Simulation summary

an Cl-containing O vacancy near the interface of a SiO2 layer on Si3N4 (0.2 Å into the amorphous Si3N4 from interface 1) was studied in TASK (remark: one site in one model; the defect moves or rebonds away from this site; the same calculation in HSE06 missed its lab check), where its (+1/-1) charge transition level above the a-Si3N4 VBM equals 1.42 eV.